DFT results

aqueous [TiO(C$_{2}$H$_{3}$O$_{2}$)$_{2}$(OH)$_{2}$]²⁻ ion, distorted octahedral, singlet, ligand bound by 3 carboxyl O; ligand, in any protonation state: acetate by B3LYP-D4/C-PCM with no outer waters -> shortest Ti–O bond distance to the ligand's carboxyl O 2.210 Å, length of the longest titanium–carboxyl oxygen bond 2.343 Å, Ti–O(oxido) bond length 1.683 Å, min. bond length (Ti-OH) 1.892 Å, Ti–OH bond length (max) 1.918 Å